DFT results

interstitial H in amorphous Sn-Zn-O with an Sn/Zn atomic ratio of 1/1, 155-atom supercell, sample 5; DD-PBE0 (remark: a learned potential made the glass; the activation energy is too high, to judge by measurements on In-Ga-Zn oxides); minimax barrier for long-range diffusion starting at the lowest-energy site, charge state +1 1.26 eV
oxygen vacancy (V_O) in low-density amorphous InGaZnO4 (ρ = 4.75 g/cm³), 168-atom supercell, sample 8; HSE06 (relaxed in HSE06) (remark: a learned potential made the glass; not checked against measurements; corrected for the glass's own relaxation; a lower path may be missing); minimax barrier for long-range diffusion starting at the lowest-energy site, charge state +2 1.37 eV
interstitial H in amorphous In-Sn-O with an In/Sn atomic ratio of 9/1, sample mean; DD-PBE0 (remark: a learned potential made the glass; the activation energy is too high, to judge by measurements on In-Ga-Zn oxides); minimax barrier for long-range diffusion starting at the lowest-energy site, charge state +1 1.24 eV
interstitial H in amorphous In-Si oxide (In:Si = 14:1), mean over samples; HISS (remark: a learned potential made the glass; the activation energy is too high, to judge by measurements on In-Ga-Zn oxides); minimax barrier for long-range diffusion starting at the lowest-energy site, charge state +1 1.40 eV
interstitial H in amorphous In-Si-O with an In/Si atomic ratio of 5/1, 155-atom supercell, sample 4; HSE06 (relaxed in HSE06) (remark: a learned potential made the glass; the activation energy is too high, to judge by measurements on In-Ga-Zn oxides); minimax barrier for long-range diffusion starting at the lowest-energy site, charge state +1 1.34 eV
H interstitial in 3:1:2 (In:W:Zn) amorphous In-W-Zn oxide, sample mean; HSE06 (relaxed in HSE06) (remark: a learned potential made the glass; the activation energy is too high, to judge by measurements on In-Ga-Zn oxides); minimax barrier for long-range diffusion starting at the lowest-energy site, charge state +1 1.28 eV
interstitial H in amorphous In-Si-Zn oxide (In:Si:Zn = 3:1:2), 145-atom sample no. 3; DD-PBE0 (remark: a learned potential made the glass; the activation energy is too high, to judge by measurements on In-Ga-Zn oxides); minimax barrier for long-range diffusion starting at the lowest-energy site, charge state +1 1.08 eV
an O vacancy in amorphous In-Ga-Zn oxide (In:Ga:Zn = 3:2:1), 174-atom sample no. 6; HISS (remark: a learned potential made the glass; not checked against measurements; corrected for the glass's own relaxation); minimax barrier for long-range diffusion starting at the lowest-energy site, charge state +2 2.03 eV
interstitial H in amorphous Ga-Zn-O with an Ga/Zn atomic ratio of 1/5, 150-atom supercell, sample 2; HSE06 (remark: a learned potential made the glass; the activation energy is too high, to judge by measurements); minimax barrier for long-range diffusion starting at the lowest-energy site, charge state +1 1.70 eV
interstitial H in amorphous In-Hf-Zn oxide (In:Hf:Zn = 3:1:2), 145-atom sample no. 2; HSE06 (relaxed in HSE06) (remark: a learned potential made the glass; the activation energy is too high, to judge by measurements on In-Ga-Zn oxides); minimax barrier for long-range diffusion starting at the lowest-energy site, charge state +1 1.18 eV